Computed values

PBE0 gives Zn replacing Li (Zn_Li) in LiBa2CuP2 (space group P-6m2) (1-in-4 replacement) (remark: doubtful: a missing or small moment may come from starting with too little spin, or none) a computed gap between filled and empty levels of 0.000 eV, a net spin moment of the cell of 0.000 μB and a largest spin moment on one atom of 0.000 μB.

r2SCAN meta-GGA predicts that the (10-10) surface of NaLiTa2S4 (space group P-3m1) (11.6 Å film) has a work function of 4.4 eV.

r2SCAN meta-GGA gives a (001)-oriented surface of V3Ru (space group Cmcm) (10.4 Å thick) a surface energy of 3.1 J/m².

HSE06 hybrid DFT gives Pb8Se3Te5 (space group P2/m) a computed band gap of 0.9 eV.

HSE06 hybrid DFT gives Mg5Pd4In4 (space group I4/m) a computed band gap of 0.0 eV.

DFT-LDA predicts that Sb replacing In (Sb_In) in indium arsenide (InAs) (1-in-16 replacement) (remark: doubtful) has a substitution energy of 1.7 eV.

HSE06 hybrid DFT predicts that Nb replacing Ti (Nb_Ti) in Zr2TiGeO8 (space group C222) (1-in-4 replacement) has a net spin moment of the cell of 1 μB and a largest spin moment on one atom of 0.701 μB.

DFT (PBEsol) gives a (010)-oriented surface of InAlN2 (space group Pna21) (6.6 Å thick) an electron affinity of 4.3 eV.

r2SCAN+rVV10 gives SnTeO5 (space group C2/c) a volume of 15 Å³ per atom.

DFT (PBEsol) gives LaScZn2 (space group P4/mmm) a density of states within about 0.4 eV of the Fermi level of 0.929 states/eV per atom.

HSE06 hybrid DFT gives vanadium replacing Zr in Hf3Zr3NbN8 (space group R-3m) (1-in-6 replacement) a net spin moment of the cell of 1.437 μB and a largest spin moment on one atom of 1.986 μB.

optB88-vdW predicts that RbInP (space group C2/m) has a hole mass (harmonic mean over directions) of 0.501 m_e.